[HISS] Cd3Hg2S4Te [Imm2], (010) surface, 8.5 Å film: ionization energy = 5.66 eV